Simulation summary

At the DFT-r2SCAN level, tetragonal Y3AuAl2 [#123] shows an ε″ (interband, 3 eV) of 13 and an ε″ (interband, 5 eV) of 5.4.
At the DFT-r2SCAN level, BaSrCuGe2Si [Fmmm] shows an ε″ (interband, 0.5 eV) of 14, an ε″ (interband, 0.75 eV) of 23, an ε″ (interband, 1 eV) of 17, an ε″ (interband, 1.25 eV) of 11, an ε″ (interband, 1.5 eV) of 13 and an ε″ (interband, 2 eV) of 16.
At the DFT-r2SCAN level, rhombohedral YPdAuZn [#160] shows an ε″ (interband, 0.5 eV) of 65, an ε″ (interband, 0.75 eV) of 38, an ε″ (interband, 1 eV) of 26, an ε″ (interband, 1.25 eV) of 19, an ε″ (interband, 1.5 eV) of 13 and an ε″ (interband, 2 eV) of 9.6.
At the DFT-r2SCAN level, orthorhombic CaCuAl2 [#63] shows an ε″ (interband, 0.5 eV) of 32, an ε″ (interband, 0.75 eV) of 35, an ε″ (interband, 1 eV) of 24, an ε″ (interband, 1.25 eV) of 25, an ε″ (interband, 1.5 eV) of 18 and an ε″ (interband, 2 eV) of 19.
At the DFT-r2SCAN level, orthorhombic Ba2SrAl2Ge2 [#71] shows an ε″ (interband, 0.5 eV) of 5.2, an ε″ (interband, 0.75 eV) of 9.4, an ε″ (interband, 1 eV) of 9.8, an ε″ (interband, 1.25 eV) of 12, an ε″ (interband, 1.5 eV) of 12 and an ε″ (interband, 2 eV) of 16.
At the DFT-r2SCAN level, YPd14Sn [P4/mmm] shows an ε″ (interband, 3 eV) of 10 and an ε″ (interband, 5 eV) of 6.5.
At the DFT-r2SCAN level, Ti6BN3 [P21/m] shows an ε″ (interband, 3 eV) of 15 and an ε″ (interband, 5 eV) of 8.7.
According to DFT-r2SCAN, hexagonal Zr3NiRhCuAl3 [#174] has an ε″ (interband, 0.5 eV) of 19, an ε″ (interband, 0.75 eV) of 36, an ε″ (interband, 1 eV) of 41, an ε″ (interband, 1.25 eV) of 39, an ε″ (interband, 1.5 eV) of 35 and an ε″ (interband, 2 eV) of 26.
At the DFT-r2SCAN level, orthorhombic Ti5RhGa6 [#71] shows an ε″ (interband, 3 eV) of 12 and an ε″ (interband, 5 eV) of 12.
At the DFT-r2SCAN level, tetragonal RuRh3In4 [#123] shows an ε″ (interband, 0.5 eV) of 36, an ε″ (interband, 0.75 eV) of 28, an ε″ (interband, 1 eV) of 26, an ε″ (interband, 1.25 eV) of 24, an ε″ (interband, 1.5 eV) of 19 and an ε″ (interband, 2 eV) of 16.
At the DFT-r2SCAN level, tetragonal Nb3Ag2 [#139] shows an ε″ (interband, 3 eV) of 19 and an ε″ (interband, 5 eV) of 11.
According to DFT-r2SCAN, orthorhombic CaCo2PtSi2 [#74] has an ε″ (interband, 3 eV) of 10 and an ε″ (interband, 5 eV) of 6.9.
At the DFT-r2SCAN level, YMgZn2 [P63/mmc] shows an ε″ (interband, 0.5 eV) of 27, an ε″ (interband, 0.75 eV) of 22, an ε″ (interband, 1 eV) of 31, an ε″ (interband, 1.25 eV) of 34, an ε″ (interband, 1.5 eV) of 28 and an ε″ (interband, 2 eV) of 22.
According to DFT-r2SCAN, tetragonal Co2RhGa4 [#139] has an ε″ (interband, 0.5 eV) of 41, an ε″ (interband, 0.75 eV) of 53, an ε″ (interband, 1 eV) of 22, an ε″ (interband, 1.25 eV) of 17, an ε″ (interband, 1.5 eV) of 19 and an ε″ (interband, 2 eV) of 17.
At the DFT-r2SCAN level, tetragonal La4ScZn [#123] shows an ε″ (interband, 0.5 eV) of 58, an ε″ (interband, 0.75 eV) of 51, an ε″ (interband, 1 eV) of 39, an ε″ (interband, 1.25 eV) of 39, an ε″ (interband, 1.5 eV) of 33 and an ε″ (interband, 2 eV) of 22.
According to r2SCAN+U, rhombohedral YNiO3 [#167] has an ε″ (interband, 3 eV) of 2.4 and an ε″ (interband, 5 eV) of 1.7.
At the DFT-r2SCAN level, tetragonal Zr3Cu4Sn4 [#121] shows an ε″ (interband, 0.5 eV) of 0.62, an ε″ (interband, 0.75 eV) of 9.5, an ε″ (interband, 1 eV) of 20, an ε″ (interband, 1.25 eV) of 31, an ε″ (interband, 1.5 eV) of 32 and an ε″ (interband, 2 eV) of 20.
According to DFT-r2SCAN, hexagonal Zr6RhGa2 [#189] has an ε″ (interband, 3 eV) of 14 and an ε″ (interband, 5 eV) of 10.
At the DFT-r2SCAN level, trigonal HfZr3Sb4 [#156] shows an ε″ (interband, 3 eV) of 13 and an ε″ (interband, 5 eV) of 10.
According to r2SCAN+rVV10, CaAsI [P21/m] has an ε″ (interband, 3 eV) of 4.5 and an ε″ (interband, 5 eV) of 6.7.
At the DFT-r2SCAN level, hexagonal Pd3Zn [#194] shows an ε″ (interband, 3 eV) of 11 and an ε″ (interband, 5 eV) of 5.3.
According to DFT-r2SCAN, SmMgPd [P-62m] has an ε″ (interband, 3 eV) of 9.3 and an ε″ (interband, 5 eV) of 5.2.
According to DFT-r2SCAN, tetragonal SrYIn [#139] has an ε″ (interband, 0.5 eV) of 28, an ε″ (interband, 0.75 eV) of 20, an ε″ (interband, 1 eV) of 22, an ε″ (interband, 1.25 eV) of 23, an ε″ (interband, 1.5 eV) of 25 and an ε″ (interband, 2 eV) of 21.
At the DFT-r2SCAN level, orthorhombic YIr5Si2 [#71] shows an ε″ (interband, 3 eV) of 14 and an ε″ (interband, 5 eV) of 8.1.